DFT results

* Al(CH₃CH(CH₂)CH₃)Br* ⟶ Al(CH₃CH(CH₂)CH₃)* + Br* over the Al termination of D023-type ZrAl₃(110): optB88-vdW//rev-vdW-DF2 (remark: this method puts whole depositions too far uphill) ΔE_rxn (species adsorbed separately) 0.02 eV
* Zr replacing Cu at the Σ5 (310) symmetric tilt boundary about [001] in the θ phase CuAl₂, solute in place of a boundary-plane Cu atom, 1 per 0.91 nm²: r²SCAN (remark: not checked against measurements; a lower, rearranged form isn't counted; may depend strongly on the coverage) energy change on moving the solute from a substitutional site in bulk CuAl₂ to the segregation site -0.51 eV
* clean Cu(100) surface after uptake of 7.9 S atoms/nm², 1.01 nm² slab cell: r2SCAN+rVV10 (remark: from a provisional projection) initial mean ICOHP of intact Cu–Cu backbonds, surface Cu later bonded to 2 added S -0.91 eV, mean ICOHP of the intact Cu–Cu back bonds after modification, for surface Cu bonded to 2 added S -0.73 eV
* gadolinium-doped HfO₂, antipolar orthorhombic phase (Pbca), 6.25% of cation sites doped, 1.56% of oxygen sites vacant as compensation, -2% biaxial strain relative to the polar phase's (001) plane, lowest-energy orientation for this phase, one Hf₃₀Gd₂O₆₃ SQS cell: r²SCAN (remark: not checked against measurements) shortest axis of the pseudocubic unit cell 4.948 angstrom, intermediate edge length of the pseudocubic cell 5.162 angstrom, longest edge of the pseudocubic cell 5.265 angstrom
* diamond (C), magnesium–tin defect pair (Mg_{C}–Sn_{C}), charge +2, spin 1, about C3v symmetry, nucleus: Sn with 6 C at 2.01 to 2.29 Å and 1 Mg at 2.25 Å, part of the defect, 2.01 Å from the atom with the most spin: DD-PBE0 on HSE06 geometries (remark: probably depends on the cell's size) site spin magnetisation (Voronoi-cell integration) 0.018 electrons
* interstitial S in the subsurface of Si-terminated TaSi₂(101̄2), S in its lowest-energy position at 2.15–4.3 Å depth, 1.0 atoms nm⁻²: rev-vdW-DF2 (remark: a host atom moved far off its site; metastable, as a structure with a displaced host atom lies over 1 eV lower) Δr_max (host atoms) 1.22 angstrom, deformation energy E_def of the host lattice 4.62 eV
* Al₃Pd₂ [No. 164], unsupported Ø 0.63 nm nanowire with [0001] axial orientation, made, 10 atoms per unit cell, composition Al₆Pd₄: r²SCAN calculated bandgap 0.28 eV
* amorphous indium-zinc oxide (1:3 In:Zn), Zn atom (neighbours O at 1.92, 1.97 and 2.27 Å; H at 1.59 Å; nearest metal Zn at 2.56 Å; 1.59 Å from the defect) at interstitial H (charge -1; as H on metal; nearest metals Zn at 1.6 Å, Zn at 1.7 Å, In at 3.0 Å, Zn at 3.0 Å and In at 3.1 Å): HSE06 ΔSCF on r2SCAN geometries (remark: not checked against measurements; a learned potential made the glass; the structure isn't a minimum in HSE06; usually not the lowest form at this charge; without the cell's charged background, about 0.2 eV higher per unit of positive charge) zinc 2p core-level binding energy minus its mean value in the film without defects 0.30 eV
* a free-standing (010) film of 6 cation layers cut from polar orthorhombic (Pca21) Hf0.5Zr0.5O2, polar axis c, Hf and Zr in alternate planes, 2×1 cell, bare, doped with 1 Si for Hf per 53 Å² cell, dopants in the second cation layer: LDA on r2SCAN+rVV10 geometries (remark: not checked against measurements) solution energy with α-cristobalite consumed and monoclinic HfO₂ released -0.280 eV per Si, change in vacuum-level discontinuity on dopant incorporation (surface near the dopants minus remote surface) 0.12 eV
* Hf-substituted Ruddlesden-Popper Sr₄Ti₃O₁₀ (2 Hf on Ti sites per 2 f.u.), most stable of the configurations tested, unstressed P21/c structure: HSE06 on r2SCAN+rVV10 geometries (remark: not checked against measurements; the Ruddlesden-Popper cell can't hold tilts that may lower it; its symmetry isn't settled) calculated electronic band gap 3.47 eV
* monoclinic Ga₂O₃, zinc–lithium defect pair (Zn_{Ga}–Liᵢ), most stable configuration of each charge state: r²SCAN (remark: the supercell may bias an open shell's anisotropy; not checked against measurements) ∂E^f/∂ε_biax, (001) plane, tensile ε > 0, q = +2, EF = VBM -220 meV/%, dE^f/dε under [100] uniaxial tension, charge state +2, EF = EV -135 meV/%
* breaking of the Si-N bond by OH⁻(aq) in SiN_x modeled as the cluster Si(OH)₃-NHSiH₃, 1 extra explicit H2O, 1 M etchant, associative mechanism: r2SCAN-D4/SMD//B3LYP-D4 (remark: this method missed its lab check; with so few waters the barrier may be far off; ωB97M-V's Si-N barriers are far below those from measured etch rates) ΔG‡ at 25 °C (maximum rise in G from the reactants or any prior minimum) 51.4 kJ mol⁻¹, log10 of the Eyring rate constant per bond (s⁻¹) at 25 °C and 1 M etchant 3.8
* reaction Ti(N(CH3)2)2Cl* → Ti(N(CH3)2)Cl* + N(CH3)2* on Si/Ti-terminated Ti5Si3(0001): rev-vdW-DF2 (remark: this method puts whole depositions too far uphill; the program warned about an electronic state) ΔE_rxn (species adsorbed separately) -0.11 eV
* isolated Zn adatom on Au(111): transition-state theory on r2SCAN+rVV10 (remark: this method missed its lab check on barriers; only a scale, as the barrier is under 3 kT) per-path rate constant for hopping in the lowest-barrier direction at 250 °C 2.4e+11 s⁻¹, per-path rate constant for hopping in the lowest-barrier direction at 400 °C 3.8e+11 s⁻¹
* OSiMe3- and OH-terminated amorphous SiO₂ (2.1 and 2.1 per nm², respectively), C atom (in C7H6O; bonded to H, O and C, and to C of the surface) of reacted benzaldehyde (turned into C8H9O (with CH3 from the slab, on Si)), areal coverage of 0.69 per square nanometer: r2SCAN+rVV10 (remark: one small patch, and a learned potential made the glass; the surface is metastable, as it has a lower form; other products may be lower) length of the C–H bond 1.10 angstrom, length of the C–O bond 1.43 angstrom, bond distance R(C–C) 1.51 angstrom, C–C bond distance to the substrate surface 1.52 angstrom, height z (z = 0 at the top heavy atom of the adsorbate-free surface) 0.2 angstrom
* bare Ru(0001), band of the skeletal bend at CH bonded to two C and two Ru (mixed with the skeletal bend at CH bonded to two C and Ru; Ru-C stretch of CH bonded to two C and Ru; one mode per cell) at the reacting site after the step RuCp2 → Ru(C5H5)* + C5H5*, 1.0 nm² cell: r2SCAN+rVV10 (remark: the product may have lower forms) weight of the assigned motion in the band 46 %
* H loss from SiH₂Cl₂* to give SiHCl₂* and H* on the Si-terminated (111) facet of NiSi₂ already carrying 8.7 Cl adatoms per nm², slab cell with a surface area of 1.15 nm²: harmonic transition-state theory on RPBE//rev-vdW-DF2 (remark: the surface itself rearranges; the reactant is unbound in this method, so this means little) decadic logarithm of the forward rate coefficient in s⁻¹ at 200 °C -17.9, decadic logarithm of the forward rate coefficient in s⁻¹ at 300 °C -12.7, decadic logarithm of the forward rate coefficient in s⁻¹ at 400 °C -9.1
* amorphous indium gallium zinc oxide with an atomic ratio of In:Ga:Zn = 2:1:3, Zn atom (bonded to 4 O; 3.99 Å from the defect) at an O vacancy holding one H (charge -1; as H on metal; the missing O was bonded to 2 In, 1 Ga and 1 Zn; nearest metals In at 2.0 Å, In at 2.2 Å, Zn at 2.5 Å, Ga at 3.0 Å and Zn at 3.1 Å): r²SCAN (remark: not checked against measurements; a learned potential made the glass; metals trap two of the electrons, and in HSE06 such forms are almost never as stable as charge +1; without the cell's charged background, about 0.2 eV higher per unit of positive charge; with the core hole its sign may differ) initial-state ΔBE(Zn 1s) vs. the Zn mean in the defect-free film -0.17 eV, initial-state Zn 1s core-level binding energy shift relative to the same atom in the defect-free structure 0.03 eV
* one Sb_Si substitutional defect at 4.5 Å depth under the h-MoSi₂(101̄1) surface with Si termination: r2SCAN+rVV10 on rescaled rev-vdW-DF2 geometries (remark: the same calculation in rev-vdW-DF2 missed its lab check on pure metals) formation energy of substitutional Sb at the Si site relative to SbH₃(g) − 3/2 H₂(g) and Si(s) 0.84 eV
* zinc-blende GaAs [F-43m], O on As's site, net spin 0 μB at charge +1 and 1 μB at charge 0: r²SCAN (remark: one charge is never the lowest (negative U); such values missed their lab check) emission FWHM at 0 K for hole capture in charge state 0 0.16 eV
* one W atom inserted into an a-C:H network containing 36% hydrogen, q = 0, ensemble mean over amorphous models, lowest-energy site in each: r²SCAN (remark: this method missed its lab check; the glass is a bond-switching model; an electronic state is unsure) nearest-neighbour distance from W 2.06 angstrom
* reaction SiH2I2* → SiHI2* + H* on Si-terminated IrSi(011) (axes b < a < c) precovered with 2.5 CH2CHCH2 per nm², slab cell with a surface area of 1.57 nm²: rev-vdW-DF2 (remark: this method missed its lab check on clean surfaces' barriers; the layer rearranges into a higher form than its reference, and a lower one may exist) reverse activation energy relative to the separately adsorbed products 2.06 eV
* first transition state in the aqueous cleavage of the Mo-O bond of MoO2(OH)-OMoO2OH (a cluster model of MoO3) by NH2OH (by its O), 3 further explicit waters, etchant at 1 mol/L, a path on which the metal first binds the new group; at this point: Mo-O forms and H transfer: B3LYP-D4/C-PCM imaginary frequency (absolute value) 464 1/cm
* wurtzite GaN [P63mc], interstitial Zn, neutral, 1e20 defects/cm³, averaged over directions: HSE06 (partly with r2SCAN force constants) + T-matrix and Boltzmann transport (remark: the same calculation in r2SCAN missed its lab check) lattice thermal conductivity κL at 300 K with the defect modeled as a massless force-constant perturbation 117 W m⁻¹ K⁻¹